First-principles data

hydroxyl-covered monoclinic HfO2(-111) with OH densities of 2.3 nm⁻² (terminal) and 2.3 nm⁻² (bridging), N atom (bonded to 2 C and Si, and to Hf of the surface) of intact adsorbed SiH3(NMe2), adsorbed at an areal density of 0.76/nm² by r2SCAN ΔSCF on r2SCAN+rVV10 geometries (remark: not checked against measurements) -> core-level N 1s binding-energy shift (relative to N bonded to 2 C and Si in gaseous SiH3(NMe2)) -1.07 eV, initial-state part of the N 1s shift (relative to N bonded to 2 C and Si in gaseous SiH3(NMe2)) 0.52 eV, final-state (screening) part of the N 1s shift (relative to N bonded to 2 C and Si in gaseous SiH3(NMe2)) -1.59 eV
2H-WSe2 in P63/mmc, P on Se's site next to a vacancy of W, 2H polytype, at the measured lattice, charge -1, Cs symmetry, local vibrational mode: the 2nd highest of 2 by HSE06 (remark: the ground state's spin is unsure) -> harmonic frequency 338 1/cm
In2O3 in Ia-3, bixbyite-type structure, in shear on (011) along [100], other stresses relaxed by r2SCAN -> relative volume change at 1.4% shear strain 0.0 %, relative volume change at 3.5% shear strain 0.0 %, relative volume change at 7% shear strain 0.1 %, relative volume change at 10.5% shear strain 0.2 %, relative volume change at 14% shear strain 0.3 %, relative volume change at 17.5% shear strain 0.6 %
wurtzite ZnO:Al with 4.17% cation-site substitution and 2.08% of cation sites vacant for charge compensation, fully relaxed, single Zn45Al2O48 SQS, single domain by r2SCAN+rVV10 (remark: not checked against measurements) -> e33 1.36 C/m2, e31 -0.62 C/m2, e15 -0.52 C/m2, effective thin-film piezoelectric coefficient e31,f -1.33 C/m2